DFT results

At the DFT-r2SCAN level, Pr$_{3}$PS$_{2}$ (Immm, orthorhombic) shows a D$_{calc}$ of 5.69 g/cm3, an E$_{compound}$ − E$_{competing}$ phases of -4 meV per atom and a D(E$_{F}$) of 0.36 per eV per atom. According to r2SCAN+rVV10, 2H-molybdenum(IV) telluride has a D$_{calc}$ of 7.57 g/cm3, an E$_{compound}$ − E$_{competing}$ phases of -79 meV per atom and a cohesion energy of 3.98 eV/atom. When MoTe2 (P63/mmc) is measured, the density is 7.7 g/cm³ and the cohesive energy is 4.05 eV per atom (heats of formation). According to revTPSS, Ti3PbO (Cmcm) has a D$_{calc}$ of 7.99 g/cm3 and a D(E$_{F}$) of 0.83 per eV per atom. At the DFT-r2SCAN level, A15 V3Au (Pm-3n) shows a D$_{calc}$ of 9.96 g/cm3, an E$_{compound}$ − E$_{competing}$ phases of -26 meV per atom, a cohesion energy of 4.45 eV/atom and a D(E$_{F}$) of 1.23 per eV per atom. At the r2SCAN+U level, manganese orthoarsenate (I$\bar{4}$, tetragonal) shows a D$_{calc}$ of 4.57 g/cm3 and an E$_{compound}$ − E$_{competing}$ phases of -17 meV per atom. According to DFT-r2SCAN, RuIr$_{2}$ (Immm, orthorhombic) has a D$_{calc}$ of 19.26 g/cm3, an E$_{compound}$ − E$_{competing}$ phases of 5 meV per atom, a cohesion energy of 6.86 eV/atom and a D(E$_{F}$) of 0.88 per eV per atom. According to DFT-r2SCAN, Sr$_{8}$Bi$_{4}$H$_{2}$O (I4/mmm, tetragonal) has a D$_{calc}$ of 5.75 g/cm3, an E$_{compound}$ − E$_{competing}$ phases of 3 meV per atom and a cohesion energy of 3.39 eV/atom. At the DFT-r2SCAN level, Ho(SH)S (P2$_{1}$/m, monoclinic) shows a D$_{calc}$ of 5.09 g/cm3 and an E$_{compound}$ − E$_{competing}$ phases of 11 meV per atom. According to DFT-r2SCAN, C14 Laves phase NbFe$_{2}$ (P6$_{3}$/mmc, hexagonal) has a D$_{calc}$ of 8.25 g/cm3, an E$_{compound}$ − E$_{competing}$ phases of 3 meV per atom, a cohesion energy of 5.28 eV/atom and a D(E$_{F}$) of 0.88 per eV per atom. At the DFT-r2SCAN level, NbIrGe (Pnma, orthorhombic) shows a D$_{calc}$ of 12.71 g/cm3, an E$_{compound}$ − E$_{competing}$ phases of 138 meV per atom, a cohesion energy of 6.40 eV/atom and a D(E$_{F}$) of 0.20 per eV per atom. According to DFT (LDA), Ta4N5 (I4/m) has a D$_{calc}$ of 13.55 g/cm3, an E$_{compound}$ − E$_{competing}$ phases of 32 meV per atom and a D(E$_{F}$) of 0.17 per eV per atom. At the DFT-r2SCAN level, K$_{2}$Te$_{3}$O$_{7}$ (P$\bar{1}$, triclinic) shows a D$_{calc}$ of 4.17 g/cm3, an E$_{compound}$ − E$_{competing}$ phases of 25 meV per atom and a cohesion energy of 3.73 eV/atom. According to DFT-r2SCAN, Y3InC (Pm-3m) has a D$_{calc}$ of 5.49 g/cm3, an E$_{compound}$ − E$_{competing}$ phases of -109 meV per atom, a cohesion energy of 5.17 eV/atom and a D(E$_{F}$) of 0.07 per eV per atom. According to DFT-r2SCAN, Hg4CdSe5 (I-4m2) has a D$_{calc}$ of 7.39 g/cm3, an E$_{compound}$ − E$_{competing}$ phases of 6 meV per atom and a cohesion energy of 1.91 eV/atom. At the DFT-r2SCAN level, α-magnesium pyrovanadate shows a D$_{calc}$ of 3.39 g/cm3, an E$_{compound}$ − E$_{competing}$ phases of -10 meV per atom and a cohesion energy of 5.75 eV/atom. In the lab, Mg2V2O7 (phase not stated) shows a density of 3.1 g/cm³ (298 K). At the DFT-r2SCAN level, Si$_{3}$C (P$\bar{4}$m2, tetragonal) shows a D$_{calc}$ of 2.72 g/cm3, an E$_{compound}$ − E$_{competing}$ phases of 412 meV per atom, a cohesion energy of 5.14 eV/atom and a D(E$_{F}$) of 0.07 per eV per atom. At the DFT-r2SCAN level, Nd$_{3}$AgSiS$_{7}$ (P6$_{3}$, hexagonal) shows a D$_{calc}$ of 4.96 g/cm3 and an E$_{compound}$ − E$_{competing}$ phases of -32 meV per atom. At the DFT-r2SCAN level, Ho$_{3}$N$_{2}$Se (P6$_{3}$/mmc, hexagonal) shows a D$_{calc}$ of 9.81 g/cm3, an E$_{compound}$ − E$_{competing}$ phases of 17 meV per atom and a D(E$_{F}$) of 0.18 per eV per atom. At the r2SCAN+rVV10 level, Mg2Cd2TeSe3 (Cm) shows a D$_{calc}$ of 4.62 g/cm3, an E$_{compound}$ − E$_{competing}$ phases of 40 meV per atom and a cohesion energy of 3.12 eV/atom. At the DFT-r2SCAN level, HoPtAs (P6$_{3}$/mmc, hexagonal) shows a D$_{calc}$ of 12.17 g/cm3, an E$_{compound}$ − E$_{competing}$ phases of -1 meV per atom and a D(E$_{F}$) of 0.21 per eV per atom. According to r2SCAN+rVV10, Pd$_{8}$Ge (I4/mmm, tetragonal) has a D$_{calc}$ of 11.67 g/cm3, an E$_{compound}$ − E$_{competing}$ phases of 39 meV per atom, a cohesion energy of 4.58 eV/atom and a D(E$_{F}$) of 1.15 per eV per atom. At the DFT-r2SCAN level, K3DyV2O8 (P-3m1) shows a D$_{calc}$ of 3.71 g/cm3 and an E$_{compound}$ − E$_{competing}$ phases of 6 meV per atom. At the DFT-r2SCAN level, Mg4P6N12S (I-43m) shows a D$_{calc}$ of 2.82 g/cm3, an E$_{compound}$ − E$_{competing}$ phases of -98 meV per atom and a cohesion energy of 4.83 eV/atom. At the DFT-r2SCAN level, ZrFeAl (Amm2, orthorhombic) shows a D$_{calc}$ of 5.96 g/cm3, an E$_{compound}$ − E$_{competing}$ phases of 9 meV per atom, a cohesion energy of 5.05 eV/atom and a D(E$_{F}$) of 0.64 per eV per atom.